Simulation summary

| Crystal | Space group | Method | Excess of the least direct gap over the band gap with spin-orbit coupling in HSE06 [eV] |
|---|---|---|---|
| ilmenite-type TlSbO3 | R-3 | HSE06 with spin-orbit coupling | 0.22 |
| Na2PtH4 | I4/mmm | HSE06 with spin-orbit coupling | 0.01 |
| CsRbPt | Pnma | HSE06 with spin-orbit coupling | 0.02 |
| silver arsenate | P-43n | HSE06 with spin-orbit coupling | 0.11 |